Formula	Symmetry	System	Functional	Remark	Total spin magnetic moment of the cell [Bohr magnetons]	max. atomic spin moment m_s [Bohr magnetons]
MgSn3Zn4O8	Pm, monoclinic	N_O defect (site 8 of 8), 1 in 16	rVV10	doubtful: the moment doesn't fit the electron count, so bands are partly filled on this k-mesh	0.777	0.094
germanium phosphide	-	O_P defect in a sheet, 1 in 18	r2SCAN meta-GGA	doubtful	0.500	0.039
Ga4Se3S	Pmn2_1, orthorhombic	neutral V_Ga defect (site 1 of 4), 32-atom cell	rVV10	doubtful	0.161	0.018
Cd2ZnSSe2	Pm, monoclinic	neutral V_Cd defect (site 1 of 4), 48-atom cell	AM05	doubtful: the moment doesn't fit the electron count, so bands are partly filled on this k-mesh	0.758	0.123
Sn3GeSi2N8	R3m, rhombohedral	neutral Si_N defect (next to 1 Ge), 28-atom cell	PBE0	doubtful	1	0.166
1T-tin(IV) sulfide	-	Mn_Sn defect, 1 in 9	r2SCAN meta-GGA	-	3	3.213
magnesium telluride	R3m, rhombohedral	P_Te defect (site 3 of 3), 1 in 12	r2SCAN meta-GGA	doubtful: the moment doesn't fit the electron count, so bands are partly filled on this k-mesh	0.851	0.273
Fr2AgInCl6	Fm-3m, cubic	neutral V_Cl defect, 40-atom cell	r2SCAN meta-GGA	doubtful: the moment doesn't fit the electron count, so bands are partly filled on this k-mesh	0.750	0.205
YSeO3F	P2_1/m, monoclinic	As_O defect (3-fold site), 8.33% As	OFR2	-	1	0.375
fergusonite lanthanum niobate	C2/c, monoclinic	Se_Nb defect, 1 in 4	AM05	-	1	0.233
SrCa3Sn4O12	Pm, monoclinic	In_Sn defect (site 2 of 2), 1 in 8	r2SCAN meta-GGA	-	1	0.167
BaAl4O7	C2/c, monoclinic	neutral V_Al defect (site 2 of 2), 48-atom cell	r2SCAN meta-GGA	-	3	0.740
Ag2In2S3Te	C2, monoclinic	As_Te defect, 12.5% As	BEEF-vdW	-	1	0.235
1T-tin(IV) selenide	P-3m1, trigonal	vanadium at the Sn position, 11.1% V	rev-vdW-DF2	doubtful: the moment doesn't fit the electron count, so bands are partly filled on this k-mesh	1.19	1.245
SrRuIrO6	P312, trigonal	neutral Sr_i defect, 27-atom cell	r2SCAN meta-GGA	doubtful	5	1.467
ThOHCl	R-3m, rhombohedral	neutral V_Cl defect, 32-atom cell	r2SCAN+D3(BJ)	-	1	0.054
tetragonal hafnium dioxide	-	Gd_Hf defect, 1 in 8	DFT (PBEsol)	-	6	6.680
coesite (silicon dioxide)	-	Ir_Si defect (site 2 of 2), 1 in 8	r2SCAN meta-GGA	-	1	0.477
CsMgH3	R-3m, rhombohedral	O_H defect (site 1 of 2), 3.7% O	vdW-DF-C09	doubtful: the moment doesn't fit the electron count, so bands are partly filled on this k-mesh	0.887	0.262
MnHfF6	R-3	Lu substituting for Hf, 1 in 4	r2SCAN+rVV10	doubtful: it relaxed to a cell whose proportions differ from the given one's by over 8%	19	4.428
Ba3ZnN2O	P4/mmm, tetragonal	Ge_N defect, 1 in 8	DFT-LDA	doubtful: the moment doesn't fit the electron count, so bands are partly filled on this k-mesh	0.559	0.235
strontium aluminate	Ama2, orthorhombic	N_O defect (site 1 of 3), 12.5% N	r2SCAN+D3(BJ)	-	1	0.622
Ga6Se5S	P3m1	neutral Ga vacancy (site 6 of 6), 36-atom cell	HSE06+D3(BJ)	doubtful	0.500	0.038
Lu2ScAlO6	C2/m, monoclinic	neutral V_Lu defect, 40-atom cell	BEEF-vdW	-	2.999	0.612